Calculated properties

Formula	Space group	Case	Functional	Remark	Smallest-magnitude principal value of the ³¹P hyperfine tensor [MHz]	Middle principal phosphorus-31 HFC value by magnitude [MHz]	Largest-magnitude principal value of the ³¹P hyperfine tensor [MHz]
zinc-blende GaP	F-43m	Mg on Ga's site next to Mg on Ga's site, charge -1, spin 1/2, about C2v symmetry, nucleus: P with 2 Ga at 2.30 to 2.31 Å and 2 Mg at 2.49 to 2.50 Å, with the most spin	HSE06	probably depends on the cell's size; the isotropic part lacks core polarization	-70.6	-73.1	311
zinc-blende InP	-	Au atom occupying an In lattice site, charge +1, spin 3/2, about Td symmetry, nucleus: P with 4 In at 2.56 to 2.57 Å, 6.42 Å from the atom with the most spin, mean of 12 alike	HSE06	the ground state is unsure; the isotropic part lacks core polarization	2.17	2.19	16.4